Computed values

When Ag4CaGe4La [C2/m] (at the lattice parameters of CaLaCu4Ge4) is calculated with DFT (PBE), the average nearest-neighbour interatomic distance is 2.566 angstrom and the ⟨d⟩ from the Ag site to its 4 NNs is 2.533 angstrom. We ran DFT (PBEsol) on MoN2Zr [R-3m] (at the lattice parameters of ZrTiN2) and found that its average nearest-neighbour interatomic distance is 2.185 angstrom and its ⟨d⟩ from the Mo site to its 6 NNs is 2.176 angstrom. We ran DFT (PBE) on an isolated sheet of GeSe (under an in-plane biaxial strain of -3%) and found that its average nearest-neighbour interatomic distance is 2.548 angstrom, its vertical height h between the lowest and highest atoms is 2.693 angstrom, its shortest Se–neighbor distance in the first coordination shell is 2.548 angstrom and its d_max from Se to its first coordination shell is 2.647 angstrom. We ran DFT (PBE) on C15 V2Zr [Fd-3m] (at the lattice parameters of ZrMo2) and found that its average nearest-neighbour interatomic distance is 2.844 angstrom and its ⟨d⟩ from the V site to its 6 NNs is 2.689 angstrom. When Mn4NiZn5 [Cmmm] (+3% equibiaxial strain in (001), other strain components zero) is calculated with DFT (PBEsol), the average nearest-neighbour interatomic distance is 2.549 angstrom, the shortest Mn–neighbor distance in the first coordination shell is 2.582 angstrom and the d_max from Mn to its first coordination shell is 3.122 angstrom. We ran r2SCAN meta-GGA on MoO12Re3 [P4/mmm] (at the lattice parameters of W3MoO12) and found that its average nearest-neighbour interatomic distance is 1.891 angstrom and its ⟨d⟩ from the Re site to its 6 NNs is 1.897 angstrom. We ran DFT (PBEsol) on an isolated sheet of Bi3SbSe2Te4 (under an in-plane biaxial strain of -0.75%) and found that its average nearest-neighbour interatomic distance is 2.956 angstrom, its vertical height h between the lowest and highest atoms is 7.410 angstrom, its shortest Se–neighbor distance in the first coordination shell is 2.837 angstrom and its d_max from Se to its first coordination shell is 2.866 angstrom. We ran DFT (PBEsol) on an isolated sheet of Au3Ga3S2Se4 and found that its average nearest-neighbour interatomic distance is 2.389 angstrom, its vertical height h between the lowest and highest atoms is 5.584 angstrom, its cell parameter a is 3.872 angstrom, its unit cell dimension b is 20.32 angstrom and its ⟨d⟩ from the Au site to its 4 NNs is 2.570 angstrom. We ran DFT (PBE) on AlMg4NbO8 [I-4] (sheared by +3.38% between the [001] and [100] axes) and found that its average nearest-neighbour interatomic distance is 1.862 angstrom, its shortest Nb–neighbor distance in the first coordination shell is 1.857 angstrom and its d_max from Nb to its first coordination shell is 1.865 angstrom. We ran DFT (PBEsol) on LiInCl2 [P4/mmm] (on the lattice of LiAgCl2) and found that its average nearest-neighbour interatomic distance is 2.782 angstrom and its ⟨d⟩ from the In site to its 8 NNs is 2.988 angstrom. When La4MgOP4 [P-43m] (at the lattice parameters of MgY4P4O) is calculated with DFT (PBEsol), the average nearest-neighbour interatomic distance is 2.333 angstrom and the mean radius of the first coordination shell around the lanthanum site is 2.291 angstrom. We ran r2SCAN meta-GGA on Ge7Pb [Pmm2] (sheared by +4.5% between the [100] and [010] axes) and found that its average nearest-neighbour interatomic distance is 2.493 angstrom, its shortest Ge–neighbor distance in the first coordination shell is 2.448 angstrom and its d_max from Ge to its first coordination shell is 2.692 angstrom.